{"compound": "Si(110), with one H on each top Si atom, after adsorbing 4.8 HF per nm²", "system": "removal of one surface atom as SiF3(g), 1.25 nm² cell", "method": "rev-vdW-DF2//r²SCAN+rVV10", "remark": "not checked against measurements; a rebuilt layer, which a real surface needn't reach; an upper bound", "energy cost of removal at the easiest site found, with any ligands abstracted from the surface [eV]": 2.96}